{"compound": "the aqueous half-reaction [VOCl2(OH)(H2O)2] + H⁺ + e⁻ ⇌ [VOCl2(H2O)3]", "method": "LC-ωPBE-D3(BJ)/SMD//B3LYP-D4 with no outer waters", "remark": "the same calculation in ωB97M-V/SMD missed its lab check; the method's mean absolute error on like measurements is 0.44 V", "standard reduction potential vs SHE [V]": 1.53}
{"compound": "aqueous half-reaction [Cu(OH)(H2O)5]²⁺ + H⁺ + e⁻ ⇌ [Cu(H2O)6]²⁺", "method": "LC-ωPBE-D3(BJ)/SMD//B3LYP-D4 with no outer waters", "remark": "the same calculation in ωB97M-V/SMD missed its lab check; the method's mean absolute error on like measurements is 0.44 V; a ligand is largely a radical, so the oxidation state is only formal", "standard reduction potential vs SHE [V]": 2.80}
{"compound": "aqueous half-reaction [Fe(OH)3(H2O)3] + H⁺ + e⁻ ⇌ [Fe(OH)2(H2O)3] + H2O", "method": "LC-ωPBE-D3(BJ)/SMD//B3LYP-D4 with no outer waters", "remark": "the same calculation in ωB97M-V/SMD missed its lab check; the method's mean absolute error on like measurements is 0.44 V", "standard reduction potential vs SHE [V]": 0.95}
{"compound": "aqueous half-reaction [WO(OH)2(H2O)3]²⁺ + H⁺ + e⁻ ⇌ [WO(OH)(H2O)4]²⁺", "method": "PBE0-D3(BJ)/SMD//B3LYP-D4 with 12 explicit outer waters", "remark": "the method's mean absolute error on like measurements is 0.19 V", "standard reduction potential vs SHE [V]": -0.07}
{"compound": "aqueous half-reaction [MoOF4(H2O)] + e⁻ ⇌ [MoOF4(H2O)]⁻", "method": "r2SCAN-D4/SMD//B3LYP-D4 with no outer waters and a literature proton hydration energy", "remark": "the same calculation in ωB97M-V/SMD missed its lab check; the method's mean absolute error on like measurements is 0.26 V", "standard reduction potential vs SHE [V]": 0.52}
{"compound": "aqueous half-reaction [Cu(C3H2O4)2(H2O)]²⁻ + e⁻ ⇌ [Cu(C3H2O4)2(H2O)]³⁻", "system": "ligand, in any protonation state: malonate", "method": "r2SCAN-D4/SMD//B3LYP-D4 with no outer waters and a literature proton hydration energy", "remark": "the same calculation in ωB97M-V/SMD missed its lab check; the method's mean absolute error on like measurements is 0.26 V", "standard reduction potential vs SHE [V]": -0.87}
{"compound": "the aqueous half-reaction [SnCl2(OH)3(H2O)]⁻ + 2 H⁺ + 2 e⁻ ⇌ [SnCl2(OH)]⁻ + 3 H2O", "method": "ωB97M-V/SMD//B3LYP-D4 with 12 explicit outer waters", "remark": "the method's mean absolute error on like measurements is 0.19 V", "standard reduction potential vs SHE [V]": 0.15}
{"compound": "aqueous-phase redox equilibrium [CoF2(H2O)4]⁺ + e⁻ ⇌ [CoF2(H2O)4]⁰", "method": "LC-ωPBE-D3(BJ)/SMD//B3LYP-D4 with no outer waters and a literature proton hydration energy", "remark": "the same calculation in ωB97M-V/SMD missed its lab check; the method's mean absolute error on like measurements is 0.44 V", "standard reduction potential vs SHE [V]": 1.73}
{"compound": "aqueous half-reaction [RuF2(OH)3(H2O)]⁻ + H⁺ + e⁻ ⇌ [RuF2(OH)2(H2O)2]⁻", "method": "ωB97M-V/C-PCM//B3LYP-D4 with no outer waters", "remark": "the same calculation in ωB97M-V/SMD missed its lab check", "standard reduction potential vs SHE [V]": 0.35}
{"compound": "aqueous half-reaction [Ru(C3H4N2)(H2O)5]³⁺ + e⁻ ⇌ [Ru(C3H4N2)(H2O)5]²⁺", "system": "ligand, in any protonation state: pyrazole", "method": "ωB97M-V/SMD//B3LYP-D4 with 12 explicit outer waters", "remark": "the method's mean absolute error on like measurements is 0.19 V", "standard reduction potential vs SHE [V]": 0.40}
{"compound": "aqueous half-reaction [Fe(C2H7NO)(H2O)5]³⁺ + e⁻ ⇌ [Fe(C2H7NO)(H2O)4]²⁺ + H2O", "system": "ligand, in any protonation state: ethanolamine", "method": "r2SCAN-D4/SMD//B3LYP-D4 with no outer waters and a literature proton hydration energy", "remark": "the same calculation in ωB97M-V/SMD missed its lab check; the method's mean absolute error on like measurements is 0.26 V", "standard reduction potential vs SHE [V]": 0.57}
{"compound": "the aqueous half-reaction [Pt(OH)2(H2O)4]²⁺ + 2 e⁻ ⇌ [Pt(OH)2(H2O)2] + 2 H2O", "method": "LC-ωPBE-D3(BJ)/SMD//B3LYP-D4 with no outer waters and a literature proton hydration energy", "remark": "the same calculation in ωB97M-V/SMD missed its lab check; the method's mean absolute error on like measurements is 0.44 V", "standard reduction potential vs SHE [V]": 1.13}
{"compound": "the aqueous half-reaction [VOCl(H2O)4]⁺ + e⁻ ⇌ [VCl(OH)2(H2O)3]", "method": "LC-ωPBE-D3(BJ)/SMD//B3LYP-D4 with no outer waters and a literature proton hydration energy", "remark": "the same calculation in ωB97M-V/SMD missed its lab check; the method's mean absolute error on like measurements is 0.44 V", "standard reduction potential vs SHE [V]": 0.31}
{"compound": "aqueous half-reaction [Co(C3H4N2)(H2O)5]³⁺ + e⁻ ⇌ [Co(C3H4N2)(H2O)5]²⁺", "system": "ligand, in any protonation state: pyrazole", "method": "LC-ωPBE-D3(BJ)/SMD//B3LYP-D4 with no outer waters and a literature proton hydration energy", "remark": "the same calculation in ωB97M-V/SMD missed its lab check; the method's mean absolute error on like measurements is 0.44 V", "standard reduction potential vs SHE [V]": 2.44}
{"compound": "aqueous half-reaction [WO(OH)3(H2O)2] + e⁻ ⇌ [W(OH)5(H2O)]⁻", "method": "ωB97M-V/SMD//B3LYP-D4 with 12 explicit outer waters", "remark": "the method's mean absolute error on like measurements is 0.19 V", "standard reduction potential vs SHE [V]": -1.29}
{"compound": "proton-coupled electron transfer [Ti(OH)3(H2O)3]⁺ + e⁻ + H⁺ → [Ti(OH)2(H2O)4]⁺ in water", "method": "LC-ωPBE-D3(BJ)/SMD//B3LYP-D4 with no outer waters", "remark": "the same calculation in ωB97M-V/SMD missed its lab check; the method's mean absolute error on like measurements is 0.44 V", "standard reduction potential vs SHE [V]": 0.03}
{"compound": "the aqueous half-reaction [Cu(HS)(H2O)4]⁺ + e⁻ ⇌ [Cu(HS)(H2O)] + 3 H2O", "system": "ligand, in any protonation state: sulfide", "method": "r2SCAN-D4/SMD//B3LYP-D4 with 12 explicit outer waters", "remark": "the method's mean absolute error on like measurements is 0.30 V", "standard reduction potential vs SHE [V]": 0.24}
{"compound": "proton-coupled electron transfer [Mo(OH)3(H2O)3]⁺ + e⁻ + H⁺ → [Mo(OH)2(H2O)4]⁺ in water", "method": "LC-ωPBE-D3(BJ)/SMD//B3LYP-D4 with no outer waters", "remark": "the same calculation in ωB97M-V/SMD missed its lab check; the method's mean absolute error on like measurements is 0.44 V", "standard reduction potential vs SHE [V]": -0.01}
{"compound": "aqueous half-reaction [V(H2O)6]³⁺ + e⁻ ⇌ [V(H2O)6]²⁺", "method": "r2SCAN-D4/SMD//B3LYP-D4 with no outer waters and a literature proton hydration energy", "remark": "the same calculation in ωB97M-V/SMD missed its lab check; the method's mean absolute error on like measurements is 0.26 V", "standard reduction potential vs SHE [V]": 0.38}
{"compound": "the aqueous half-reaction [SnCl2(OH)4]²⁻ + 2 H⁺ + 2 e⁻ ⇌ [SnCl2(OH)2]²⁻ + 2 H2O", "method": "PBE0-D3(BJ)/SMD//B3LYP-D4 with no outer waters", "remark": "the same calculation in ωB97M-V/SMD missed its lab check; the method's mean absolute error on like measurements is 0.38 V", "standard reduction potential vs SHE [V]": 0.22}
{"compound": "aqueous half-reaction [RuF(OH)(H2O)4]²⁺ + e⁻ ⇌ [RuF(OH)(H2O)4]⁺", "method": "ωB97M-V/SMD//B3LYP-D4 with no outer waters and a literature proton hydration energy", "remark": "this method missed its lab check; the method's mean absolute error on like measurements is 0.49 V", "standard reduction potential vs SHE [V]": 1.78}
{"compound": "aqueous half-reaction [Sn(OH)3(H2O)3]⁺ + 2 H⁺ + 2 e⁻ ⇌ [Sn(OH)(H2O)3]⁺ + 2 H2O", "method": "PBE0-D3(BJ)/SMD//B3LYP-D4 with 12 explicit outer waters", "remark": "the method's mean absolute error on like measurements is 0.19 V; a structure keeps a stray imaginary mode", "standard reduction potential vs SHE [V]": 0.21}
{"compound": "aqueous half-reaction [MoOF5(OH)]²⁻ + e⁻ ⇌ [MoOF5(OH)]³⁻", "method": "PBE0-D3(BJ)/SMD//B3LYP-D4 with no outer waters and a literature proton hydration energy", "remark": "the same calculation in ωB97M-V/SMD missed its lab check; the method's mean absolute error on like measurements is 0.38 V", "standard reduction potential vs SHE [V]": -1.15}
{"compound": "aqueous half-reaction [MoF2(OH)2(H2O)2] + H⁺ + e⁻ ⇌ [MoF2(OH)(H2O)3]", "method": "ωB97M-V/SMD//B3LYP-D4 with no outer waters", "remark": "this method missed its lab check; the method's mean absolute error on like measurements is 0.49 V", "standard reduction potential vs SHE [V]": -0.18}
{"compound": "the aqueous half-reaction [Sn(HPO4)(OH)4(H2O)]²⁻ + 2 H⁺ + 2 e⁻ ⇌ [Sn(HPO4)(OH)2]²⁻ + 3 H2O", "system": "ligand, in any protonation state: phosphate", "method": "ωB97M-V/SMD//B3LYP-D4 with 12 explicit outer waters plus a DLPNO-CCSD(T) correction found without them", "remark": "the method's mean absolute error on like measurements is 0.09 V", "standard reduction potential vs SHE [V]": 0.06}
{"compound": "aqueous half-reaction [Cu(C2H3O2)(H2O)5]⁺ + e⁻ ⇌ [Cu(C2H3O2)(H2O)] + 4 H2O", "system": "ligand, in any protonation state: acetate", "method": "r2SCAN-D4/SMD//B3LYP-D4 with no outer waters and a literature proton hydration energy", "remark": "the same calculation in ωB97M-V/SMD missed its lab check; the method's mean absolute error on like measurements is 0.26 V", "standard reduction potential vs SHE [V]": 0.11}
{"compound": "aqueous half-reaction [MoF5(H2O)] + e⁻ ⇌ [MoF5(H2O)]⁻", "method": "ωB97M-V/SMD//B3LYP-D4 with 12 explicit outer waters", "remark": "the method's mean absolute error on like measurements is 0.19 V", "standard reduction potential vs SHE [V]": 1.12}
{"compound": "aqueous half-reaction [Co(C2H7NO)(H2O)4]³⁺ + e⁻ ⇌ [Co(C2H7NO)(H2O)4]²⁺", "system": "ligand, in any protonation state: ethanolamine", "method": "ωB97M-V/C-PCM//B3LYP-D4 with no outer waters and a literature proton hydration energy", "remark": "the same calculation in ωB97M-V/SMD missed its lab check", "standard reduction potential vs SHE [V]": 2.92}
{"compound": "aqueous half-reaction [RuO2(H2O)4]²⁺ + 2 e⁻ ⇌ [Ru(OH)4(H2O)2]", "method": "ωB97M-V/SMD//B3LYP-D4 with no outer waters and a literature proton hydration energy", "remark": "this method missed its lab check; the method's mean absolute error on like measurements is 0.49 V", "standard reduction potential vs SHE [V]": 1.83}
{"compound": "aqueous half-reaction [MoF4(H2O)2] + e⁻ ⇌ [MoF4(H2O)2]⁻", "method": "LC-ωPBE-D3(BJ)/SMD//B3LYP-D4 with no outer waters and a literature proton hydration energy", "remark": "the same calculation in ωB97M-V/SMD missed its lab check; the method's mean absolute error on like measurements is 0.44 V; a structure keeps a stray imaginary mode", "standard reduction potential vs SHE [V]": -0.29}
{"compound": "aqueous half-reaction [MoOF4(HF)] + e⁻ ⇌ [MoF5(OH)]⁻", "method": "PBE0-D3(BJ)/SMD//B3LYP-D4 with no outer waters and a literature proton hydration energy", "remark": "the same calculation in ωB97M-V/SMD missed its lab check; the method's mean absolute error on like measurements is 0.38 V", "standard reduction potential vs SHE [V]": 0.79}
{"compound": "the aqueous half-reaction [Mn(OH)3(H2O)3] + e⁻ ⇌ [Mn(OH)3(H2O)]⁻ + 2 H2O", "method": "ωB97M-V/SMD//B3LYP-D4 with no outer waters and a literature proton hydration energy", "remark": "this method missed its lab check; the method's mean absolute error on like measurements is 0.49 V", "standard reduction potential vs SHE [V]": 0.02}